Calculated properties

Compound & Symmetry & Theory & Mean interatomic distance between zirconium and its 2 nearest neighbouring atoms [Å] \\
\hline
HfZr2AlN & Cmcm & DFT-r2SCAN & 2.261 \\